DFT results

Calculations on In substituting for Hg in CdHgTe2 (space group P3m1) (1 in 9) with DFT (LDA) yield a unit-cell parameter a of 4.581 angstrom, a unit-cell parameter c of 7.412 angstrom, a ⟨dNN⟩ (dopant site, 4-fold coordination) of 2.824 angstrom and a change in average atomic volume of 0.745 %.

Calculations on TiS2 (space group #164) with PBE+D3(BJ) yield a unit-cell parameter a of 3.360 angstrom, a unit-cell parameter c of 5.498 angstrom, a density of 3.459 g cm⁻³, a mean nearest-neighbour distance of 2.410 angstrom and an average layer-to-layer distance of 5.498 angstrom. Measurements on TiS2 (P-3m1) find a = 3.407, c = 5.695 Å (CdI2 type, single crystal, X-ray diffraction) and a density of 3.27 g/cm³ (C6).

With PBE+D3(BJ), we obtain for Cd at the Bi position (3-fold site) in BiSbS3 (space group #8) (1 in 6) a unit-cell parameter a of 14.38 angstrom, a b-axis lattice constant of 3.838 angstrom, a unit-cell parameter c of 8.578 angstrom, a ⟨dNN⟩ (dopant site, 3-fold coordination) of 2.554 angstrom and a change in average atomic volume of -2.467 %.

Calculations on RuGeO4 (space group Cmmm) with DFT-PBEsol yield a unit-cell parameter a of 6.284 angstrom, a b-axis lattice constant of 6.349 angstrom, a unit-cell parameter c of 3.008 angstrom, a density of 6.576 g cm⁻³, a mean nearest-neighbour distance of 1.918 angstrom and a closest atom–atom distance of 1.903 angstrom.